Computed values

a shorted capacitor of wurtzite Al0.67Sc0.33N (0001) between Pt(111) electrodes, 8 cation planes thick, ordered alloy with zigzag chains of the rarer cation, fcc Pt strained to fit the film, abrupt single-domain model, with Ta in place of the metal of the electrode's first plane at its top interface; r2SCAN+rVV10 (remark: not checked against measurements; an electrode reconstructed; such voltages were far off in lab checks, mostly with the wrong sign); built-in potential at zero displacement field (top minus bottom electron barrier): -0.72 V
MFM capacitor at V = 0 (film: Pca21 ZrO2 (001), both electrodes: TiN (111) with Ti termination), 8 cation planes thick, rock-salt TiN strained to fit the film, abrupt single-domain model, polarization counted from cubic fluorite, with 1/2 O removed for each outermost cation at its top interface; RPBE on r2SCAN+rVV10 geometries (remark: not checked against measurements; a band edge is near the Fermi level in r2SCAN+rVV10, so carriers may spill into the film; electrons in the film probably pin an interface's barrier; such voltages were far off in lab checks, mostly with the wrong sign); built-in potential at zero displacement field (top minus bottom electron barrier): -0.21 V
Mo(110)/wz-Al0.67Sc0.33N(0001)/Mo(110) heterostructure under short-circuit conditions, 8 cation planes thick, ordered alloy with zigzag chains of the rarer cation, bcc Mo strained to fit the film, single domain, with Mg in place of all the outermost cations at its top interface; r2SCAN+rVV10 (remark: not checked against measurements; an interface reacted; such voltages were far off in lab checks, mostly with the wrong sign); built-in potential at zero displacement field (top minus bottom electron barrier): 0.28 V
a shorted capacitor of polar (Pca21) Hf0.5Zr0.5O2 (001) between N-ended TiN(111) electrodes, 8 cation planes thick, ordered alloy, rock-salt TiN strained to fit the film, abrupt single-domain model, polarization counted from cubic fluorite, with 1 O added for each outermost cation at its top interface; LDA on r2SCAN+rVV10 geometries (remark: not checked against measurements; an electrode reconstructed; sensitive to spin; such voltages were far off in lab checks, mostly with the wrong sign); built-in potential at zero displacement field (top minus bottom electron barrier): -0.19 V
a shorted capacitor of polar (Pca21) Hf0.5Zr0.5O2 (001) between Mo(110) electrodes, 8 cation planes thick, ordered alloy, bcc Mo strained to fit the film, abrupt single-domain model, polarization counted from cubic fluorite, with Nb in place of the metal of the electrode's first plane at its top interface; PBEsol on r2SCAN+rVV10 geometries (remark: not checked against measurements; such voltages were far off in lab checks, mostly with the wrong sign); built-in potential at zero displacement field (top minus bottom electron barrier): -0.41 V
a shorted capacitor of wurtzite Al0.67Sc0.33N (0001) on Pt(111) and under Nb-ended NbN(111), 8 cation planes thick, ordered alloy with zigzag chains of the rarer cation, fcc Pt and rock-salt NbN strained to fit the film, abrupt single-domain model; LDA on r2SCAN+rVV10 geometries (remark: not checked against measurements; the top electrode is strained by up to 5.0%; a band edge is near the Fermi level in r2SCAN+rVV10, so carriers may spill into the film; such voltages were far off in lab checks, mostly with the wrong sign); built-in potential at zero displacement field (top minus bottom electron barrier): -1.08 V
ferroelectric orthorhombic (Pca2_1) Hf0.5Zr0.5O2(111) sandwiched between short-circuited Ir(111) electrodes, 6 cation planes thick, ordered alloy, fcc Ir strained to fit the film, abrupt single-domain model, polarization counted from cubic fluorite, with 1/2 O removed for each outermost cation at its top interface; LDA on r2SCAN+rVV10 geometries (remark: not checked against measurements; such voltages were far off in lab checks, mostly with the wrong sign); built-in potential at zero displacement field (top minus bottom electron barrier): -0.17 V
shorted metal-ferroelectric-metal structure of Pca2_1 HfO2(001) with Mo(110) as top and bottom electrodes, 8 cation planes thick, bcc Mo strained to fit the film, abrupt single-domain model, polarization counted from cubic fluorite, with 1/2 O removed for each outermost cation at its top interface; LDA on r2SCAN+rVV10 geometries (remark: not checked against measurements; such voltages were far off in lab checks, mostly with the wrong sign); built-in potential at zero displacement field (top minus bottom electron barrier): -0.69 V